Computed values

formula & symmetry & system & theory & remark & result \\
\hline
the gas-phase dissociative ionization e⁻ + SiH2(NHMe2) → SiH(NHMe2) + H⁺ + 2 e⁻ & - & - & CCSD(T)//ωB97X-D3(BJ) & not checked against measurements & thermodynamic threshold (T = 0 K) 16.94 eV \\
clean Mo(110) & - & reaction SiH2(NEt2)2 → C8H21N2Si* + H* (by C-H scission; SiH2(NEt2)2 = bis(diethylamino)silane) at a full inhibitor layer of butanethiol (bound by BuSH → C4H9S* + ½ H2; 5.9 per nm²), less one molecule per cell,, 1.54 nm² surface unit cell & r2SCAN+rVV10 & an unconfirmed saddle & Bader net atomic charge of the reacting Mo at the saddle point 0.24 e; Bader net atomic charge of the reacting C at the saddle point -0.28 e; Bader net atomic charge of the reacting H at the saddle point -0.20 e \\
amorphous SiO2 with 4.1 OH per nm² & - & etch step (*O)2SiF2 + HBr(g) → (*O)SiBrF2 + *OH (HBr breaking the Si-O back bond; once the site has reacted with 1 HF), at the Si that starts bonded to F at 1.57, F at 1.58, O at 1.60 and O at 1.61 Å, whose 1.61 Å bond breaks, 1.45 nm² cell & transition-state theory on HSE06-D3(BJ)//r2SCAN+rVV10 with a ωB97M-V cluster correction & r2SCAN+rVV10 missed its lab check on barriers; one patch of a glass that a learned potential made; one site of one small amorphous model; the surface is metastable, as it has a lower form & log₁₀[r(1 Torr, 25 °C)/s⁻¹] for reaction from the gas phase (r per free site) -15.7; log₁₀[r(1 Torr, 250 °C)/s⁻¹] for reaction from the gas phase (r per free site) -8.1; log₁₀[r(1 Torr, 600 °C)/s⁻¹] for reaction from the gas phase (r per free site) -4.0; base-10 logarithm of the first-order rate constant in s⁻¹ for reaction of the adsorbed reactant at 25 °C -12.9; base-10 logarithm of the first-order rate constant in s⁻¹ for reaction of the adsorbed reactant at 250 °C -2.3; base-10 logarithm of the first-order rate constant in s⁻¹ for reaction of the adsorbed reactant at 600 °C 3.3 \\
the reaction cyclo[CH2CHCHCHCHCH]* → C6H6* + H* on Mo/N-terminated β-Mo2N(001) & - & - & rev-vdW-DF2 & - & transition-state C–H bond length for the bond being broken 1.47 Å; ν_imag of the transition state (magnitude, slab frozen) 811 cm⁻¹; net atomic Bader charges summed over the adsorbate in the transition state -0.98 e; zero-point energy contribution to the forward activation barrier -0.13 eV \\
an intermediate of the gas-phase reaction Hf(N(CH3)2)3Cp + HOSiH2OSiH2OH → Hf(OSiH2OSiH2OH)(N(CH3)2)3 + CpH & - & singlet, whose only reacting bonds are the old H-O and the new Hf-O and the new H-C, off the path; path: proton relay through the neighboring OH; second reactant: a molecular model of a pair of neighbouring silanols; surface modeled: silica & ωB97X-D3(BJ) & - & r(Hf–O) for the bond made in the reaction 2.41 Å; Mayer bond order of the Hf–O bond formed in the reaction 0.28; r(H–C) for the bond made in the reaction 1.11 Å; Mayer bond order of the H–C bond formed in the reaction 0.90; r(H–O) for the bond made in the reaction 3.17 Å; Mayer bond order of the H–O bond formed in the reaction 0.00 \\
HfO₂:Ba (Pca2₁, 3.12% cation-site substitution, 1.56% of O sites vacant for charge balance) & - & single-domain (001) epitaxial film at -1% in-plane biaxial strain, single Hf₃₁BaO₆₃ SQS, 1 ∥ long axis, 3 ∥ polarization defined relative to the fluorite phase & r2SCAN meta-GGA & not checked against measurements & elastic tensor component C11 408 GPa; elastic tensor component C22 384 GPa; elastic tensor component C33 397 GPa; elastic tensor component C23 132 GPa; elastic tensor component C13 120 GPa; elastic tensor component C12 160 GPa \\
P42/nmc polymorph of ZrO₂ with an overall cation-site La occupancy of 6.25%, a compensating O-site vacancy fraction of 1.56% and the dopants ordered to fill contiguous cation planes one at a time, perpendicular to the polar polymorph's c axis & - & no external stress, supercell composition Zr₃₀La₂O₆₃ & HSE06 hybrid DFT & not checked against measurements & computed E_g (counting any defect levels) 5.6 eV \\
InGaZnO₄ & P2/m & nearest-neighbor Al_Zn–Va_In pair, Ga and Zn ordered in rows, charge -1, spin 1/2, on the In site with 6 O at a mean 2.19 Å, about Cs symmetry, nucleus: In with 6 O at 2.15 to 2.22 Å, 3.83 Å from the atom with the most spin & HSE06 hybrid DFT & the isotropic part lacks core polarization & smallest-magnitude principal value of the ¹¹⁵In hyperfine tensor -1.45 MHz; principal ¹¹⁵In hyperfine coupling constant of intermediate magnitude -2.57 MHz; ¹¹⁵In hyperfine A-tensor eigenvalue with the largest absolute value -2.65 MHz \\